Calculated properties

## Si-on-Hf substitutional defect near the amorphous HfO2/amorphous In3GaZn2O8 heterointerface, at a depth of 0.2 Å in amorphous In3GaZn2O8 from interface 1, 6-fold coordinated by O
HSE06 results
remark: one site in one model; a metastable level; the glass itself may hold the carrier; involves a charge at which the stack's own anions bond to each other; not converged with the cell's size; this method missed its lab check
trap energy E_T − E_V for the +2/+1 transition, with respect to the a-In3GaZn2O8 valence band: 1.54 eV
trap depth below the conduction band of amorphous In3GaZn2O8, +2/+1 transition: 0.73 eV
trap energy E_T − E_V for the +2/+1 transition, with respect to the a-HfO2 valence band: 1.95 eV
trap depth below the conduction band of amorphous HfO2, +2/+1 transition: 3.61 eV

## N substituting for O, with H added, near the a-Al2O3/a-In3GaZn2O8 interface, 0.1 Å into the a-In3GaZn2O8 from interface 1
r²SCAN results
remark: one site in one model; one charge is only metastable; the glass itself may hold the carrier; includes a wider rearrangement of the stack; the same calculation in HSE06 missed its lab check
trap energy E_T − E_V for the +2/+1 transition, with respect to the a-In3GaZn2O8 valence band: 1.54 eV